Calculated properties

Crystal & Case & Functional & Remark & Vacancy formation energy (relative to N2 at 0 K, uncorrected) [eV] \\
\hline
wurtzite-phase Al$_{0.67}$Sc$_{0.33}$N (0001) layer between two grounded Ti-terminated TiN (111) contacts & 8 cation planes thick, ordered alloy with zigzag chains of the rarer cation, rock-salt TiN strained to fit the film, abrupt single-domain model, polarized from bottom to top, with one N vacancy in the outermost layer at the bottom interface, one per 55 Å², neutral cell & RPBE on r2SCAN+rVV10 geometries & not checked against measurements; the electrode is strained by up to 5.6% & 2.51 \\